First-principles data

H/Si(110) (initially one H atop each surface Si) with 0.8 × 10¹⁴ cm⁻² of added HF, recoil ejection of SiHF from the surface, single 6.557 eV recoil event, entire SiHF fragment knocked perpendicularly away from the surface, initially held by 2 Si–Si bonds with its Si atom 1.45 Å lower than the highest atom, lateral cell area 1.25 nm², 0 K by r²SCAN molecular dynamics → maximum restoring force on SiHF 3.58 eV/Å, vertical displacement of SiHF at maximum force 1.22 Å, polar ejection angle θ of SiHF at the moment of escape 14 degrees, lateral kinetic energy of SiHF as it clears the surface 0.02 eV, kinetic part of the SiHF rovibrational energy at escape 0.00 eV, slab kinetic energy as SiHF clears the surface 0.68 eV